Simulation summary

r2SCAN meta-GGA gives NiInPaS3 in No. 63 a r2SCAN gap without the coupling of 0.55 eV. r2SCAN meta-GGA gives C12H10Br2O3 in P-1 a r2SCAN gap without the coupling of 3.08 eV. r2SCAN meta-GGA gives RbKAgAs in No. 11 a r2SCAN gap without the coupling of 1.49 eV. r2SCAN meta-GGA gives wadeite-type K2TiSi3O9 a r2SCAN gap without the coupling of 3.84 eV. r2SCAN meta-GGA predicts that Rb2LiGaF6 in No. 166 has a r2SCAN gap without the coupling of 7.47 eV. r2SCAN meta-GGA predicts that Cs2WS4 in No. 62 has a r2SCAN gap without the coupling of 2.42 eV. r2SCAN meta-GGA predicts that CsKTiSe3 in No. 12 has a r2SCAN gap without the coupling of 1.41 eV. r2SCAN meta-GGA predicts that Ba2OClF in No. 156 has a r2SCAN gap without the coupling of 3.81 eV. r2SCAN meta-GGA gives Y2CuInSe4 in No. 63 a r2SCAN gap without the coupling of 0.68 eV. r2SCAN meta-GGA predicts that C10H16N4O8P2 in No. 2 has a r2SCAN gap without the coupling of 2.23 eV. r2SCAN meta-GGA predicts that Rb4InBr5 in No. 79 has a r2SCAN gap without the coupling of 3.50 eV. r2SCAN meta-GGA gives Ba2(C2HO4)2(C2O4)·2H2O in No. 14 a r2SCAN gap without the coupling of 3.25 eV. r2SCAN meta-GGA predicts that RbKIn2Cl8 in No. 82 has a r2SCAN gap without the coupling of 4.21 eV. r2SCAN meta-GGA predicts that AgTaF6 in No. 163 has a r2SCAN gap without the coupling of 3.87 eV. r2SCAN meta-GGA predicts that C10H10O7 in No. 2 has a r2SCAN gap without the coupling of 3.73 eV. r2SCAN meta-GGA gives NaBa2Cu3S5 in No. 12 a r2SCAN gap without the coupling of 0.62 eV.